At the GGA-PBEsol level, the (001) surface of Ni3In4 in C2/m (14.7 Å film) shows a work function Φ of 4.25 eV.

At the HSE12s level, MgYAu₂(110) surface in P4/mmm, No. 123 (thickness t = 4.8 Å) shows a work function Φ of 3.46 eV.

At the optPBE-vdW level, Hf₃N(112̄0) surface in P6₃22, No. 182 (thickness t = 11.0 Å) shows a work function Φ of 3.57 eV.

According to MS-B86bl, Zr₂Ti₂CrN₅(110) surface in I4mm, No. 107 (thickness t = 8.7 Å) (remark: not the ground state) has a work function Φ of 2.32 eV.

According to r²SCAN, AuAgCuIn₃(110) surface in C2/m, No. 12 (thickness t = 4.7 Å) has a work function Φ of 4.28 eV.

At the vdW-DF level, Ta₂NbAsP₂(010) surface in Amm2, No. 38 (thickness t = 5.0 Å) shows a work function Φ of 4.38 eV.

At the GGA-PBEsol level, SrPt₂CuSi₂(101̄0) surface in P3̄m1, No. 164 (thickness t = 3.6 Å) shows a work function Φ of 4.29 eV.

According to r2SCAN+D3(BJ), a sheet of NbPdTe₂ in P2₁/c, No. 14 (number of layers: 2) has a work function Φ of 4.63 eV.

According to r2SCAN+SOC, Mg₂ScPd₂(112̄0) surface in P3̄m1, No. 164 (thickness t = 9.0 Å) has a work function Φ of 3.71 eV.

At the GGA-PBEsol level, MgYAu₄Zn₂(112̄0) surface in R3̄m, No. 166 (thickness t = 11.2 Å) shows a work function Φ of 4.22 eV.

According to optB88-vdW, the (010) surface of Ba3Au4Cu2 in C2/m (4.6 Å film) has a work function Φ of 2.89 eV.

According to HSE, Y₄InSe₃(100) surface in I4/mmm, No. 139 (thickness t = 11.6 Å) has a work function Φ of 3.24 eV.